{"compound": "wurtzite AlN alloyed with B and Y at 4.17% and 4.17% of the cation sites, respectively", "system": "stress-free, Al₄₄B₂Y₂N₄₈ SQS supercell, one configuration", "method": "r2SCAN", "stiffened longitudinal acoustic velocity along c [km s⁻¹]": 10.72}
{"compound": "wurtzite ZnO with Ca on 8.33% of the cation sites", "system": "(0001) film at +1% biaxial strain, one quasi-random Zn44Ca4O48 cell", "method": "PBEsol", "remark": "not checked against measurements", "stiffened longitudinal acoustic velocity along c [km s⁻¹]": 5.94}
{"compound": "wurtzite ZnO with Sr on 4.17% of the cation sites", "system": "stress-free, one quasi-random Zn46Sr2O48 cell", "method": "r2SCAN", "remark": "not checked against measurements", "stiffened longitudinal acoustic velocity along c [km s⁻¹]": 6.29}
{"compound": "wurtzite AlN alloyed with Zn and Si at 16.7% and 16.7% of the cation sites, respectively", "system": "(0001) epitaxial film, 0% biaxial strain, alloy modeled by one Al₃₂Zn₈Si₈N₄₈ SQS", "method": "r2SCAN", "remark": "not checked against measurements", "stiffened longitudinal acoustic velocity along c [km s⁻¹]": 10.30}
{"compound": "wurtzite-type ZnO with magnesium substituted on 16.7% of the cation sites", "system": "(0001) epitaxial film, +2% biaxial strain, alloy modeled by one Zn₄₀Mg₈O₄₈ SQS", "method": "LDA", "remark": "not checked against measurements", "stiffened longitudinal acoustic velocity along c [km s⁻¹]": 6.28}
{"compound": "wurtzite-type Al₀.₆₇Sc₀.₃₃N with gallium substituted on 8.33% of the cation sites", "system": "(0001) epitaxial film, 0% biaxial strain, alloy modeled by one Al₂₈Sc₁₆Ga₄N₄₈ SQS", "method": "LDA", "remark": "not checked against measurements", "stiffened longitudinal acoustic velocity along c [km s⁻¹]": 8.27}
{"compound": "wurtzite GaN alloyed with Zn and Ti at 16.7% and 16.7% of the cation sites, respectively", "system": "stress-free, Ga₃₂Zn₈Ti₈N₄₈ SQS supercell, one configuration", "method": "HSE06", "remark": "not checked against measurements", "stiffened longitudinal acoustic velocity along c [km s⁻¹]": 7.58}
{"compound": "wurtzite AlN with Dy on 4.17% of the cation sites", "system": "stress-free, one quasi-random Al46Dy2N48 cell", "method": "r2SCAN", "stiffened longitudinal acoustic velocity along c [km s⁻¹]": 10.29}
{"compound": "Zr-doped wurtzite Al₀.₇₅Sc₀.₂₅N with Zr on 12.5% of cation sites and charge-compensating vacancies on 4.17% of cation sites", "system": "stress-free, Al₂₈Sc₁₂Zr₆N₄₈ SQS supercell, one configuration", "method": "PBEsol", "stiffened longitudinal acoustic velocity along c [km s⁻¹]": 7.93}
{"compound": "wurtzite-type Al₀.₆₇Sc₀.₃₃N with yttrium substituted on 16.7% of the cation sites", "system": "(0001) epitaxial film, -2% biaxial strain, alloy modeled by one Al₂₄Sc₁₆Y₈N₄₈ SQS", "method": "r2SCAN+rVV10", "remark": "not checked against measurements", "stiffened longitudinal acoustic velocity along c [km s⁻¹]": 7.95}
{"compound": "wurtzite-type AlN with lanthanum substituted on 33.3% of the cation sites", "system": "stress-free, Al₃₂La₁₆N₄₈ SQS supercell, one configuration", "method": "LDA", "stiffened longitudinal acoustic velocity along c [km s⁻¹]": 7.05}
{"compound": "wurtzite-type AlN with indium substituted on 33.3% of the cation sites", "system": "(0001) epitaxial film, +3% biaxial strain, alloy modeled by one Al₃₂In₁₆N₄₈ SQS", "method": "LDA", "remark": "not checked against measurements", "stiffened longitudinal acoustic velocity along c [km s⁻¹]": 7.86}
{"compound": "wurtzite-type GaN with boron substituted on 8.33% of the cation sites", "system": "(0001) epitaxial film, 0% biaxial strain, alloy modeled by one Ga₄₄B₄N₄₈ SQS", "method": "r2SCAN", "remark": "not checked against measurements", "stiffened longitudinal acoustic velocity along c [km s⁻¹]": 8.27}
{"compound": "w-GaN with Be at 18.8% of the metal sites and charge-balancing vacancies at 6.25% of the N sites", "system": "stress-free, Ga₃₉Be₉N₄₅ SQS supercell, one configuration", "method": "r2SCAN+rVV10", "remark": "not checked against measurements", "stiffened longitudinal acoustic velocity along c [km s⁻¹]": 8.08}
{"compound": "layer-ordered wurtzite AlN with Sc on 25% of cation sites, filling one basal plane after the next adjacent one", "system": "variable-cell relaxation to zero stress, Al₃₆Sc₁₂N₄₈ supercell", "method": "PBEsol", "stiffened longitudinal acoustic velocity along c [km s⁻¹]": 9.60}
{"compound": "wurtzite AlN alloyed with Ca and Hf at 16.7% and 16.7% of the cation sites, respectively", "system": "(0001) epitaxial film, +3% biaxial strain, alloy modeled by one Al₃₂Ca₈Hf₈N₄₈ SQS", "method": "PBEsol", "remark": "not checked against measurements", "stiffened longitudinal acoustic velocity along c [km s⁻¹]": 6.73}
{"compound": "wurtzite GaN with Er on 33.3% of the cation sites", "system": "stress-free, one quasi-random Ga32Er16N48 cell", "method": "LDA", "remark": "not checked against measurements", "stiffened longitudinal acoustic velocity along c [km s⁻¹]": 5.72}
{"compound": "layer-ordered wurtzite AlN with La on 8.33% of cation sites, filling one basal plane after the next adjacent one", "system": "variable-cell relaxation to zero stress, Al₄₄La₄N₄₈ supercell", "method": "PBEsol", "stiffened longitudinal acoustic velocity along c [km s⁻¹]": 9.35}
{"compound": "wurtzite-type AlN with chromium substituted on 25% of the cation sites", "system": "stress-free, Al₃₆Cr₁₂N₄₈ SQS supercell, one configuration", "method": "HSE06", "stiffened longitudinal acoustic velocity along c [km s⁻¹]": 8.89}
{"compound": "wurtzite GaN with Li on 12.5% of the cation sites and Nb on 12.5% of the cation sites", "system": "stress-free, one quasi-random Ga36Li6Nb6N48 cell", "method": "r2SCAN", "remark": "not checked against measurements; the gap is narrow, which makes responses unsure", "stiffened longitudinal acoustic velocity along c [km s⁻¹]": 6.36}
{"compound": "B4 GaN with 2.08% As occupancy of the anion site", "system": "variable-cell relaxation to zero stress, Ga₄₈N₄₇As supercell", "method": "HSE06", "remark": "not checked against measurements", "stiffened longitudinal acoustic velocity along c [km s⁻¹]": 8.06}
{"compound": "wurtzite GaN alloyed with Mg and Nb at 33.3% and 16.7% of the cation sites, respectively", "system": "stress-free, Ga₂₄Mg₁₆Nb₈N₄₈ SQS supercell, one configuration", "method": "r2SCAN+rVV10", "remark": "not checked against measurements", "stiffened longitudinal acoustic velocity along c [km s⁻¹]": 6.80}
{"compound": "wurtzite AlN with Lu on 25% of the cation sites", "system": "stress-free, one quasi-random Al36Lu12N48 cell", "method": "PBEsol", "stiffened longitudinal acoustic velocity along c [km s⁻¹]": 7.11}
{"compound": "wurtzite GaN alloyed with Zn and Ti at 8.33% and 8.33% of the cation sites, respectively", "system": "(0001) epitaxial film, -2% biaxial strain, alloy modeled by one Ga₄₀Zn₄Ti₄N₄₈ SQS", "method": "PBEsol", "remark": "not checked against measurements", "stiffened longitudinal acoustic velocity along c [km s⁻¹]": 7.94}